{"compound": "YZr3MoTc7", "space_group": "P3m1", "method": "r2SCAN meta-GGA", "D_calc [g/cm^3]": 9.05, "energy relative to competing phases [meV per atom]": 21, "cohesion energy [eV per atom]": 6.16, "density of states at the Fermi energy [per eV per atom]": 0.97}
{"compound": "V2Co3Sn2", "space_group": "P-4m2", "method": "r2SCAN meta-GGA", "D_calc [g/cm^3]": 8.43, "energy relative to competing phases [meV per atom]": 60, "cohesion energy [eV per atom]": 4.32, "density of states at the Fermi energy [per eV per atom]": 0.60}
{"compound": "CaSn3S4", "space_group": "R-3m", "method": "r2SCAN meta-GGA", "D_calc [g/cm^3]": 4.44, "energy relative to competing phases [meV per atom]": 99, "cohesion energy [eV per atom]": 3.82}
{"compound": "Te3Se3", "space_group": "Cm", "method": "r2SCAN+rVV10", "D_calc [g/cm^3]": 4.97, "energy relative to competing phases [meV per atom]": 133, "cohesion energy [eV per atom]": 2.49}
{"compound": "Co7Si6O12Cl14", "space_group": "P-3", "method": "r2SCAN+U+rVV10", "D_calc [g/cm^3]": 3.01, "energy relative to competing phases [meV per atom]": 27}
{"compound": "LiTa8W4N16", "space_group": "P4/mmm", "method": "r2SCAN meta-GGA", "D_calc [g/cm^3]": 13.05, "energy relative to competing phases [meV per atom]": 127, "cohesion energy [eV per atom]": 6.95, "density of states at the Fermi energy [per eV per atom]": 0.21}
{"compound": "PdAu2Be3", "space_group": "P4mm", "method": "r2SCAN meta-GGA", "D_calc [g/cm^3]": 11.85, "energy relative to competing phases [meV per atom]": 14, "cohesion energy [eV per atom]": 3.99, "density of states at the Fermi energy [per eV per atom]": 0.24}
{"compound": "Na5Sr6Mg7", "space_group": "P-3m1", "method": "r2SCAN meta-GGA", "D_calc [g/cm^3]": 2.10, "energy relative to competing phases [meV per atom]": 35, "cohesion energy [eV per atom]": 1.59, "density of states at the Fermi energy [per eV per atom]": 0.75}
{"compound": "Ga4BiSb3", "space_group": "Pmn21", "method": "r2SCAN meta-GGA", "D_calc [g/cm^3]": 5.99, "energy relative to competing phases [meV per atom]": 16, "cohesion energy [eV per atom]": 2.83, "density of states at the Fermi energy [per eV per atom]": 0.00}
{"compound": "Li6SbTe2", "space_group": "P-3m1", "method": "r2SCAN+D4", "D_calc [g/cm^3]": 3.40, "energy relative to competing phases [meV per atom]": 82, "density of states at the Fermi energy [per eV per atom]": 0.21}
{"compound": "Tl2In", "space_group": "Immm", "method": "optB86b-vdW", "D_calc [g/cm^3]": 10.19, "energy relative to competing phases [meV per atom]": 21, "density of states at the Fermi energy [per eV per atom]": 0.51}
{"compound": "CaMnSiS4", "space_group": "P21", "method": "r2SCAN meta-GGA", "D_calc [g/cm^3]": 2.54, "cohesion energy [eV per atom]": 4.44}
{"compound": "CuNb2AsS2", "space_group": "R3m", "method": "r2SCAN meta-GGA", "D_calc [g/cm^3]": 6.36, "cohesion energy [eV per atom]": 5.10, "density of states at the Fermi energy [per eV per atom]": 0.154}
{"compound": "Cd3SeS2", "space_group": "Fdd2", "method": "r2SCAN+rVV10", "D_calc [g/cm^3]": 5.09, "energy relative to competing phases [meV per atom]": 5, "cohesion energy [eV per atom]": 2.90}
{"compound": "AlVWO6", "space_group": "P42nm", "method": "r2SCAN+U", "D_calc [g/cm^3]": 6.52, "energy relative to competing phases [meV per atom]": 4}
{"compound": "YMnCo4", "space_group": "P63mc", "method": "r2SCAN meta-GGA", "D_calc [g/cm^3]": 7.51, "energy relative to competing phases [meV per atom]": 37, "cohesion energy [eV per atom]": 4.47, "density of states at the Fermi energy [per eV per atom]": 0.74}